When the ligand transfer F* + SiF2Cl2 → Cl* + SiF3Cl, which hands Cl to a top La atom (originally bonded to 9 F) on LaF3 (0001) surface (1.33 nm² surface cell) is calculated with r²SCAN+rVV10 (remark: other bonds change too), the net Bader charge on the reacting La atom at the saddle point is 2.37 e, the net Bader charge on the reacting F atom at the saddle point is -0.88 e, the net Bader charge on the reacting Si atom at the saddle point is 3.26 e and the net Bader charge on the reacting Cl atom at the saddle point is -0.73 e.
When C on Si's site next to Ge on Si's site in β-Si3N4 in P63/m (net spin 1 μB at charge -1 and 0 μB at charge -2) is calculated with DD-r²SCAN (remark: such barriers missed their lab check, and real ones can be far lower), the electron capture barrier Eb (classical, CCD, initial charge state q = -1) is 0.16 eV, the Marcus barrier for electron capture in charge state -1 is 0.01 eV and the Marcus barrier for hole capture in charge state -2 is 1.29 eV.